First-principles data

| crystal | symmetry | theory | result |
|---|---|---|---|
| AlIr₆Cr₅ | Immm | DFT-r2SCAN | electron occupation of the 3d subshell per chromium atom 4.9; mean energy of the filled chromium 3d states measured from the Fermi level -2.13 eV; electron occupation of the 5d subshell per iridium atom 8.0; mean energy of the filled iridium 5d states measured from the Fermi level -3.23 eV; electron occupation of the 3p subshell per aluminum atom 2.4; mean energy of the filled aluminum 3p states measured from the Fermi level -4.33 eV |
| CaAu2Zn2Ga2 | R-3m | DFT-r2SCAN | dip position in the reflection spectrum 410 nm; reflectance at the dip minimum 50 % |
| Sn₂Te₃ | Pnma | r2SCAN+rVV10 | electron occupation of the 5s subshell per tin atom 1.9; normalized first moment of the occupied Sn 5s projected density of states about the VBM -6.50 eV; electron occupation of the 5p subshell per tin atom 2.0; electron occupation of the 5s subshell per tellurium atom 1.8; normalized first moment of the occupied Te 5s projected density of states about the VBM -11.58 eV; electron occupation of the 5p subshell per tellurium atom 4.2 |
| Ga₃AgBa₄ | Pmm2 | DFT-r2SCAN | principal component of the electric field gradient at the silver site -10.5 ×10²¹ V/m²; EFG asymmetry parameter η at the Ag site 0.19 |